{"compound": "adsorbed TiCl₄ reacting with adsorbed H to give adsorbed TiCl₃ plus adsorbed HCl on the Al-terminated (110) surface of Al₃Ti precovered with 17.1 H per nm²", "system": "in-plane cell area 1.4 nm²", "method": "rev-vdW-DF2", "remark": "the barrier may be far too high, as the path may not begin at the reactant's lowest pose; the surface itself rearranges; the layer rearranges into a higher form than its reference, and a lower one may exist; the search may have missed a lower arrangement of the layer", "transition-state Ti–Cl bond length for the bond being broken [Å]": 3.48, "Cl···H distance in the TS geometry (bond making) [Å]": 1.34, "magnitude of the TS imaginary frequency with the slab atoms held fixed [cm-1]": 26, "Q_ads^TS (Bader, net) [e]": -1.14, "zero-point energy contribution to the forward activation barrier [eV]": -0.02}
{"compound": "reaction Ti(N(CH3)2)2Cl2* → Ti(N(CH3)2)2Cl* + Cl* on Si-terminated C54-TiSi2(111) precovered with 5.1 I per nm²", "system": "in-plane cell area 1.36 nm²", "method": "rev-vdW-DF2", "remark": "the barrier may be too high, as the path starts above the reactants' lowest state; the layer rearranges into a higher form than its reference, and a lower one may exist", "transition-state Ti–Cl bond length for the bond being broken [Å]": 2.94, "magnitude of the TS imaginary frequency with the slab atoms held fixed [cm-1]": 36, "Q_ads^TS (Bader, net) [e]": -0.05, "zero-point energy contribution to the forward activation barrier [eV]": -0.01}